{"formula": "TiAl", "sg": "#123", "case": "L10 structure, under a constant hydrostatic tension of 2 GPa, in tension along [001], other stresses relaxed, stress and strain counted from the hydrostatic state", "xc": "r2SCAN", "remark": "past the first instability in r2SCAN", "distance between the Ti-Al neighbours that the load stretches most (at 5% tensile strain) [Å]": 2.913, "distance between the Ti-Al neighbours that the load stretches most (at 7.5% tensile strain) [Å]": 2.942, "distance between the Ti-Al neighbours that the load stretches most (at 10% tensile strain) [Å]": 2.972, "distance between the Ti-Al neighbours that the load stretches most (at 12.5% tensile strain) [Å]": 3.004, "distance between the Ti-Al neighbours that the load stretches most (at 15% tensile strain) [Å]": 3.038, "distance between the Ti-Al neighbours that the load stretches most (at 17.5% tensile strain) [Å]": 3.074}
{"formula": "reaction MoCp2Cl2* + H* → MoCp2Cl* + HCl* on Mo(110) precovered with 11.4 H per nm²", "case": "1.75 nm² cell", "xc": "r2SCAN+rVV10//rev-vdW-DF2", "remark": "the same calculation in rev-vdW-DF2 missed its lab check on clean surfaces' barriers; a lower path, on which other bonds change too, may exist; the clean surface was searched harder than the layer; only an estimate, as no saddle converged; it binds differently on the clean surface; the clean surface's cell may differ in width; the clean surface's value is doubtful", "energy of the transition state less that on the clean surface, both relative to the gas [eV]": 1.12}
{"formula": "Si-terminated NbSi₂(101̄2) with 9.8 Si per nm² preadsorbed plus adsorbed atomic H", "case": "1.53 nm² cell", "xc": "rev-vdW-DF2", "net Bader charge on the adsorbate [e]": -0.62, "work function change on adsorption [eV]": -0.03, "highest harmonic wavenumber of the adsorbate [cm-1]": 2035}
{"formula": "tetragonal (P42/nmc) ZrO2 with Al on 6.25% of the cation sites and Cl on 3.12% of the anion sites", "case": "stress-free, one quasi-random Zr30Al2O62Cl2 cell", "xc": "r2SCAN+rVV10", "remark": "this method missed its lab check", "energy relative to the polar Pca21 phase [meV per formula unit]": 1.9}
{"formula": "H-passivated Si(100)-(2×1), each dimer atom bonded to one H", "case": "reaction Si-H* + Sb(NMe2)3 → Si-Sb(NMe2)2* + HNMe2 (ligand exchange on a hydrogen-ended surface), 1.18 nm² cell", "xc": "ωB97M-V//r2SCAN+rVV10", "remark": "not checked against measurements; includes a rearrangement after desorption", "desorption energy of the gaseous product [eV]": -0.26}
{"formula": "clean TiN(100)", "case": "ordered monolayer of the phosphonic acid C11H26NO3P (R-PO(OH)2 → RPO3H* + ½ H2, R = 11-aminoundecyl), 3.2 molecules per nm², 2 per cell", "xc": "r2SCAN+rVV10 on rev-vdW-DF2 geometries", "remark": "not checked against measurements", "reaction energy per molecule (from the uncoated surface and the gas, negative if favourable) [eV]": -4.27, "work function of the uncoated surface [eV]": 2.79}
{"formula": "Ta₄N₅", "sg": "#87", "case": "V_N–O complex, the lowest of the inequivalent N sites, O next to 5 Ta and 1 N", "xc": "r2SCAN", "shortest O-Ta distance [Å]": 2.24, "shortest O-N distance [Å]": 2.87, "distance of O from the nearest ideal N site (a vacated one) [Å]": 0.03}
{"formula": "amorphous In-Ga oxide (In:Ga = 3:1)", "case": "In atom (bonded to 5 O at 2.07 to 2.21 Å), defect-free, quenched sample 5", "xc": "r2SCAN with semicore states", "remark": "such values missed their lab check, which had only other elements; a learned potential made the glass; the sign means little, as η is near 1", "quadrupole coupling C_Q of ¹¹⁵In [MHz]": 265}
{"formula": "single Au adatom at an A step (with a square microfacet) of Mg(0001)", "xc": "r2SCAN+rVV10", "remark": "the adatom is metastable, as it's lower once it enters or rearranges the surface", "energy at the step's foot relative to the terrace [eV]": -0.930}
{"formula": "clean m-HfO₂(1̄11)", "case": "C atom (bonded to 3 H and N, and to Hf of the surface) of intact adsorbed ZrCp(NMe2)3, coverage 0.76 per nm²", "xc": "PBEsol ΔSCF on r2SCAN+rVV10 geometries", "remark": "its lab check passed, but had no case like this", "core-level C 1s binding energy (from the vacuum level of the adsorbate-free surface, calibrated to one measured line) [eV]": 290.87}
{"formula": "amorphous In-Zn-O with In:Zn = 1:1", "case": "O atom (bonded to 3 In; 3.22 Å from the defect) at an O vacancy holding two H (charge +2; as one H on metal and a hydroxyl; the missing O was bonded to 3 In and 1 Zn; nearest metals Zn at 1.8 Å, In at 2.2 Å, In at 2.3 Å, In at 2.8 Å and In at 3.0 Å)", "xc": "HSE06 on r2SCAN geometries", "remark": "such values missed their lab check; a learned potential made the glass", "quadrupole coupling C_Q of ¹⁷O [MHz]": 4.62}
{"formula": "Pt2Si", "sg": "I4/mmm", "case": "free-standing 0.45 nm diameter [100] nanowire, 4 atoms per repeat, as Pt2Si2, 300 K, current along the wire", "xc": "PBEsol on rescaled r2SCAN geometries", "remark": "not checked against measurements", "ballistic conductance (Fermi level shifted by -0.2 eV) [G₀]": 2.16, "ballistic conductance (Fermi level shifted by -0.1 eV) [G₀]": 1.93, "ballistic conductance (Fermi level shifted by +0.1 eV) [G₀]": 1.97, "ballistic conductance (Fermi level shifted by +0.2 eV) [G₀]": 2.00}
{"formula": "cubic Y₂O₃", "case": "zirconium–oxygen defect pair (Zr(Y)–Oᵢ), in its lowest form at each charge", "xc": "HSE06", "remark": "the supercell may bias an open shell's anisotropy; unreliable, as a carrier is only weakly bound; not checked against measurements", "slope of the formation energy with tensile biaxial strain in the (001) plane (charge -2, Fermi level at the valence band top, minimum over orientations) [meV/%]": -50, "slope of the formation energy with tensile biaxial strain in the (001) plane (charge -2, Fermi level at the valence band top, maximum over orientations) [meV/%]": -39, "slope of the formation energy with tensile strain under uniaxial stress along [110] (charge -2, Fermi level at the valence band top, minimum over orientations) [meV/%]": -44, "slope of the formation energy with tensile strain under uniaxial stress along [110] (charge -2, Fermi level at the valence band top, maximum over orientations) [meV/%]": 12}
{"formula": "O3 adsorbed on fluorinated α-Al2O3(1-102), with 8.2 terminal F and 8.2 bridging F per nm²", "case": "coverage 0.82 per nm², intact", "xc": "ωB97M-V//r2SCAN+rVV10", "remark": "not checked against measurements; the surface is metastable, as it has a lower form; a bond of the surface opens", "adsorption energy (negative if bound) [eV]": -0.93}
{"formula": "TiB₂(112̄0) surface", "sg": "#191", "case": "AlB2-type structure, 16.6 Å slab, relaxed in the 1×1 cell, cut between atomic planes 1.51 Å apart, with Ti and B outermost on both sides", "xc": "r2SCAN", "work function [eV]": 4.72, "experiment": "TiB2 (P6/mmm): work function 4.1 eV (298 K)"}
{"formula": "hydroxylated hexagonal La₂O₃(0001) surface with 10.0 OH/nm²", "case": "reaction O-Zr(C5H5)(NMe2)2* + H2O → O-Zr(C5H5)(NMe2)(OH)* + HNMe2 (co-reactant's ligand exchange; following O-H* + ZrCp(NMe2)3 → O-Zr(C5H5)(NMe2)2* + HNMe2; the grafted Zr is bonded to one O and one OH of the surface), 1.20 nm² cell", "xc": "rev-vdW-DF2//r2SCAN+rVV10", "remark": "r2SCAN+rVV10 missed its lab check on barriers; the barrier may be largely the molecule's release from another site", "activation barrier (from the adsorbed state) [eV]": 0.44, "transition-state energy (relative to the separated reactants) [eV]": -0.34, "reverse barrier (from the adsorbed products) [eV]": 0.59}
{"formula": "amorphous In-Ga-Zn oxide (In:Ga:Zn = 1:2:1)", "case": "O atom (bonded to 2 In and 1 Ga; 2.40 Å from the defect) at an O vacancy with one H 3.9 Å away (charge -1; as H on metal; the missing O was bonded to 1 In, 2 Ga and 1 Zn; the metals nearest to the vacant site are Ga at 1.8 Å, In at 2.0 Å, In at 2.2 Å, Zn at 2.5 Å and In at 3.2 Å)", "xc": "LAK on r2SCAN geometries", "remark": "such values missed their lab check; a learned potential made the glass; the structure isn't a minimum in HSE06; metals trap two of the electrons, and in HSE06 such forms are almost never as stable as charge +1", "quadrupole coupling C_Q of ¹⁷O [MHz]": 3.38}
{"formula": "c-In₂O₃", "case": "gallium–zirconium defect pair (Ga(In)–Zr(In)), charge +1, on the In site with 6 O at 2.18 Å and the In site with 6 O at 2.13 to 2.23 Å, atom: O with 1 Zr at 2.08 Å, 1 Ga at 2.11 Å and 2 In at 2.29 Å, 2.1 Å from the defect", "xc": "r2SCAN ΔSCF", "remark": "such values missed their lab check", "core-level O 1s binding-energy shift (relative to the perfect crystal) [eV]": 0.39, "initial-state part of the O 1s shift (relative to the perfect crystal) [eV]": 0.36, "final-state (screening) part of the O 1s shift (relative to the perfect crystal) [eV]": 0.03}
{"formula": "beta-Ga₂O₃", "case": "beryllium–magnesium defect pair (Be(Ga)–Mg(Ga)), charge -1, spin 1/2, on the Ga site with 4 O at a mean 1.84 Å and the Ga site with 6 O at a mean 2.00 Å, about C1 symmetry, nucleus: O with 1 Be at 1.66 Å and 2 Ga at 1.93 Å, 2.63 Å from the atom with the most spin", "xc": "r2SCAN on HSE06 geometries", "remark": "in a test radical the isotropic part was over 25% off the all-electron value", "isotropic ¹⁷O hyperfine coupling a [MHz]": -8.29, "axial ¹⁷O hyperfine coupling b (A∥ = a + 2b) [MHz]": -11.1}
{"formula": "underdense amorphous InGaZnO₄ of density 5.53 g/cm³", "case": "In atom (neighbours O at 2.09, 2.13, 2.16, 2.23, 2.26 and 2.51 Å; nearest metal Ga at 3.12 Å; 3.73 Å from the defect) at an O vacancy holding one H (charge 0; as H on metal; the missing O was bonded to 1 In, 1 Ga and 1 Zn; nearest metals Ga at 1.7 Å, Zn at 2.2 Å, In at 2.6 Å, Zn at 3.1 Å and Zn at 3.5 Å)", "xc": "r2SCAN", "remark": "not checked against measurements; a learned potential made the glass; this method's Ga and In couplings were 30 to 70% too small in two measured radicals; the isotropic part lacks core polarization; this form is never the stable one in HSE06", "isotropic ¹¹⁵In hyperfine coupling [MHz]": 54.9, "principal ¹¹⁵In hyperfine value (smallest in size) [MHz]": 54.1, "principal ¹¹⁵In hyperfine value (middle in size) [MHz]": 54.4, "principal ¹¹⁵In hyperfine value (largest in size) [MHz]": 56.3}
{"formula": "anatase TiO₂", "case": "titanium-site vacancy, net spin 2 μB at charge 0 and 1 μB at charge -1, in a metastable form at charge 0", "xc": "HISS", "remark": "one charge is never the lowest (negative U); the host also self-traps holes; such values missed their lab check", "vertical photoionization energy (hole release from charge 0) [eV]": 3.94}
{"formula": "the reaction Ru(CH2CHCHCH2)(PhEt)* → Ru(CH2CHCHCH)(PhEt)* + H* on Ru(0001) precovered with 5.0 O per nm²", "case": "1.59 nm² cell, PhEt: ethylbenzene", "xc": "harmonic transition-state theory on RPBE//rev-vdW-DF2", "remark": "a pose with a barely broken bond is lower; an adsorbed state may be short-lived; may be too fast, as any rise to the separated fragments isn't counted; the reactant is unbound in this method, so this means little", "log10 of the forward rate constant in s⁻¹ (200 °C)": 8.1, "log10 of the forward rate constant in s⁻¹ (300 °C)": 9.0, "log10 of the forward rate constant in s⁻¹ (400 °C)": 9.7}
{"formula": "amorphous In-Ga-O with In:Ga = 1:5", "case": "O atom (bonded to 1 In and 2 Ga; 3.77 Å from the defect) at an O vacancy (charge +2; the missing O was bonded to 3 Ga; nearest metals Ga at 1.8 Å, Ga at 1.9 Å, Ga at 3.3 Å, Ga at 3.5 Å and Ga at 3.6 Å)", "xc": "HSE06 on r2SCAN geometries", "remark": "such values missed their lab check; a learned potential made the glass; includes a lasting rearrangement of the glass; the sign means little, as η is near 1", "quadrupole coupling C_Q of ¹⁷O [MHz]": 4.23}
{"formula": "amorphous In-Zn oxide (In:Zn = 5:1)", "case": "In atom (neighbours O at 2.16, 2.16, 2.24, 2.25 and 2.34 Å; H at 1.87 Å; nearest metal Zn at 3.15 Å; 1.87 Å from the defect) at an O vacancy holding two H (charge 0; as two H on metals; the missing O was bonded to 3 In; nearest metals In at 1.8 Å, In at 2.2 Å, In at 2.3 Å, In at 3.1 Å and In at 3.3 Å)", "xc": "HSE06 on r2SCAN geometries", "remark": "such values missed their lab check, which had only other elements; a learned potential made the glass; includes a lasting rearrangement of the glass", "quadrupole coupling C_Q of ¹¹⁵In [MHz]": 184, "field-gradient asymmetry η": 0.34}
{"formula": "bulk BaF2", "sg": "Fm-3m", "case": "etch reaction BaF2(s) + 2 C2H6(g) → Ba(C2H5)2(g) + 2 HF(g)", "xc": "r2SCAN+rVV10", "overall reaction energy per atom removed [eV]": 9.87}
{"formula": "α-cristobalite SiO₂(101) surface with 4.9 single silanol groups per nm²", "case": "band of the O-H stretch of weakly hydrogen-bonded OH bonded to Si (2 modes per cell) at the reacting site before the step Zn-O-H* + HfCl4 → Zn-O-HfCl3* + HCl (earlier: ZnMe2 binds at O-H and loses Me as CH4, then H2O replaces the grafted group's Me with OH, releasing CH4), 1.6 nm² cell", "xc": "r2SCAN+rVV10", "mean length of the stretching bonds [Å]": 0.969, "Cartesian force constant between the bond's two atoms (along the bond) [eV/Å²]": 47.0, "hydrogen-bond length from H to O [Å]": 2.32}
{"formula": "In-Ga-Zn oxide (amorphous, 5:1:6 metal atomic ratio)", "case": "In atom (bonded to 6 O; 3.82 Å from the defect) at interstitial H (charge -1; as H on metal; nearest metals Zn at 1.6 Å, In at 2.0 Å, In at 3.3 Å, In at 3.3 Å and Zn at 3.4 Å)", "xc": "r2SCAN", "remark": "such values missed their lab check, which had only other elements; a learned potential made the glass; usually not the lowest form at this charge", "quadrupole coupling C_Q of ¹¹⁵In [MHz]": 174, "field-gradient asymmetry η": 0.34}
{"formula": "clean (111) surface of rhodium", "case": "band of the in-plane vibration of H bonded to three Rh (the lower in wavenumber of 2 such; 2 modes per cell) at the reacting site after the step H2 → H* + H* (H2 dissociates at a bond to H), 1.0 nm² cell", "xc": "rev-vdW-DF2", "remark": "such values missed their lab check in r2SCAN+rVV10; the product may have lower forms", "harmonic wavenumber (intensity-weighted mean) [cm-1]": 712}
{"formula": "In-Ga-Zn oxide (amorphous, 3:1:1 metal atomic ratio)", "case": "O atom (bonded to 3 In and 1 Zn; 2.59 Å from the defect) at an O vacancy holding one H (charge -1; as H on metal; the missing O was bonded to 2 In, 1 Ga and 1 Zn; nearest metals Zn at 2.0 Å, Ga at 2.1 Å, In at 2.3 Å, In at 2.5 Å and In at 3.2 Å)", "xc": "HSE06 on r2SCAN geometries", "remark": "such values missed their lab check; a learned potential made the glass; it may ionize in a larger cell; metals trap two of the electrons, and in HSE06 such forms are almost never as stable as charge +1", "quadrupole coupling C_Q of ¹⁷O [MHz]": 2.39}
{"formula": "alpha-quartz GeO₂", "case": "yttrium–hydrogen defect pair (Y(Ge)–Hᵢ), charge 0, C1 symmetry, local vibrational mode: the highest of 4, mainly a stretch of O-H", "xc": "r2SCAN", "share of the mode's kinetic energy (on the defect's H)": 0.94, "share of the mode's kinetic energy (on an O 0.98 Å from the defect's H)": 0.06, "angle of the motion from the c axis (for the defect's H) [degrees]": 75}
{"formula": "pristine p(2×2)-reconstructed Ge(100) with buckled dimers", "case": "Sn atom (in C6H18N3Sn; bonded to 3 N) of reacted Sn(NMe2)4 (split into C6H18N3Sn (on Ge) and C2H6N (on Ge)), coverage 0.78 per nm²", "xc": "PBEsol ΔSCF on r2SCAN+rVV10 geometries", "remark": "not checked against measurements; other products may be lower", "core-level Sn 3d5/2 binding-energy shift (relative to Sn bonded to 4 N in gaseous Sn(NMe2)4) [eV]": -0.65}
{"formula": "CHCCHCHCO* dissociation to CHCCHCHC* + O* at the (100) surface of iridium", "xc": "optB88-vdW//rev-vdW-DF2", "remark": "the same calculation in rev-vdW-DF2 missed its lab check", "activation barrier from the adsorbed reactant [eV]": 0.73}